Calculated properties

DFT (r2SCAN) gives a Pt3Ir gate on a-SiO2 (remark: a learned potential made the glass) an effective work function of 5.15 eV, a work function of the parted electrode of 5.37 eV and a unrelaxed work of separation of 0.464 J/m². DFT (r2SCAN) gives NaPaN2 (I41/amd) a density of 7.88 g/cm³ and a cohesive energy of 5.66 eV/atom. DFT (r2SCAN) predicts that Ta3W2SiB2(001) (I4cm) (alternate slab termination) has a surface energy of 3.22 J/m2. a dielectric-dependent hybrid+SOC gives La0.5Bi0.5Al0.75Sc0.25O3/NaSbO3 on PbTiO3(001) (remark: this method failed a lab check: barrier for electrons) an electron barrier from the first layer into the second of -2.15 eV. r2SCAN+rVV10 gives TiAlN2(001) [rock salt (100)] deposited on KZnF3(100) a shortest distance across of 2.03 Å and an interface dipole of 0.212 eV. DFT (r2SCAN) predicts that the InAs(100)/Rh interface has an interface energy of 0.276 J/m². HSE06+SOC predicts that the interface of In0.5Al0.5As with In0.5625Al0.1875Ga0.25P, coherently strained to (001)-oriented InP has an electron barrier from the first layer into the second of 0.0973 eV, a hole barrier from the first layer into the second of 0.105 eV, a calculated first layer's gap of 1.43 eV and a calculated second layer's gap of 1.63 eV. r2SCAN+rVV10 with HSE06 band edges predicts that the SrTe(100)/MgTe(10-10) interface has a valence offset (film less substrate) of 0.262 eV and a conduction offset (film less substrate) of -0.653 eV. r2SCAN+rVV10 predicts that cubic CuI(111)A deposited on SrZn2P2(0001) has a work of separation of 0.939 J/m², a shortest distance across of 2.26 Å and an interface dipole of 0.831 eV. r2SCAN with hybrid band edges predicts that amorphous Ga0.6Zr0.4O1.7 on 4H-SiC (remark: a learned potential made the glass; this method failed a lab check: barrier for electrons) has an electron barrier of -0.0670 eV. r2SCAN+rVV10 gives NiTe2(0001) deposited on CuAlTe2(110) (remark: this method failed a lab check: work of separation) a work of separation of 0.327 J/m². r2SCAN+rVV10 with HSE06 band edges gives the Ba2ZrO4(110)/Nb2O5(100) interface a valence offset (film less substrate) of 0.512 eV and a conduction offset (film less substrate) of 1.02 eV. r2SCAN+rVV10 with HSE06 band edges gives the LiF(100)/KTbS2(10-14) interface (remark: 4f levels left out) a valence offset (film less substrate) of -4.73 eV and a conduction offset (film less substrate) of 3.98 eV. r2SCAN+rVV10 predicts that Fm-3m PrH2(110) on P63mc AlN(11-20), fit 2 (remark: this method failed a lab check: work of separation) has a work of separation of 1.51 J/m². r2SCAN with HSE06 band edges predicts that the Ge(110)/Zr5Ge3 interface has an electron barrier of 0.554 eV and a hole barrier of 0.0989 eV. r2SCAN+rVV10 with HSE06 band edges gives NaCl(100) with a Ru(0001) overlayer, fit 2 (remark: this method failed a lab check: a barrier's change between two metals on one substrate) an electron barrier of 2.67 eV and a hole barrier of 4.02 eV. r2SCAN+rVV10 with HSE06 band edges predicts that Pm-3m LuPd(100) on R3c LiTaO3(11-20) (remark: this method failed a lab check: a barrier's change between two metals on one substrate) has an electron barrier of 0.538 eV and a hole barrier of 4.71 eV. r2SCAN+rVV10 predicts that P4/nmm LaOF(100) on C2/m Ga2O3(100) has a work of separation of 1.03 J/m², a shortest distance across of 1.91 Å and an interface dipole of -1.77 eV. HSE06+SOC predicts that the interface of In0.4375Ga0.5625As0.9375Sb0.0625 with Al0.75Ga0.25As0.1875Sb0.8125, coherently strained to (001)-oriented InP has an electron barrier from the first layer into the second of 0.924 eV, a hole barrier from the first layer into the second of -0.279 eV, a calculated first layer's gap of 0.539 eV and a calculated second layer's gap of 1.18 eV. DFT (r2SCAN) gives Hf4Ir2In5 (P2/m) a volume of 20.9 Å³/atom. r2SCAN+rVV10 gives Au(110) deposited on cubic CdS(110) (remark: this method failed a lab check: work of separation) a work of separation of 1.16 J/m². r2SCAN+rVV10 with HSE06 band edges predicts that the ZnSe(110)/ZnIn2Se4(100) interface has a valence offset (film less substrate) of 0.0901 eV and a conduction offset (film less substrate) of 0.615 eV. r2SCAN+rVV10 predicts that Si2CN4(100) deposited on Lu2O3(100) has a work of separation of 1.77 J/m², a shortest distance across of 1.59 Å and an interface dipole of 0.730 eV. r2SCAN+rVV10 with HSE06 band edges predicts that Ta(110) deposited on rutile-type TiO2(101) has an electron barrier of 0.416 eV.